Computed values

crystal	space group	theory	result	measured
Rb2ZnBr4	P21/m	r²SCAN+rVV10	ρ 3.89 g cm⁻³; energy relative to competing phases -14 meV/atom; energy of cohesion 2.95 eV per atom	-
Al(SO4)F	Pna21, no. 33	an optimally tuned hybrid (PBE-based)	theoretical optimally tuned hybrid-functional separation between the lowest direct gap and the fundamental gap 0.03 eV; tuned short-range exact-exchange mixing parameter 44.9 %; ⟨r²⟩ − ⟨r⟩² of the Wannier function used for tuning 3.44 Å²	-
PdAuZn2	I4/mmm, no. 139	PBE	ρ 11.81 g cm⁻³; energy relative to competing phases 11 meV/atom; energy of cohesion 2.62 eV per atom; total DOS at the Fermi energy 0.34 per eV per atom	-
FeAuO2	R-3m, no. 166	r²SCAN	maximum local moment m_max 3.86 μB; saturation magnetisation μ_0M_s 0.00 T; energy gain of the FM state over the most stable alternative spin configuration -42 meV per magnetic atom	-
Bi3ThO4F5	P4/n	HSE06	theoretical minimum direct band gap 4.54 eV; theoretical fundamental gap including spin–orbit effects 3.67 eV	-
Zr8Ti	Pmma	r²SCAN	net magnetization 0.00 Bohr magnetons per atom	-
LiCrSe2	P-3m1, no. 164	r²SCAN	cell volume per atom 18.5 A^3/atom	-
wolframite-type MnMoO4	P2/c, no. 13	r²SCAN+U+rVV10	ρ 5.26 g cm⁻³; energy relative to competing phases -85 meV/atom	MnMoO4 (C2/m): density 4.05 g/cm³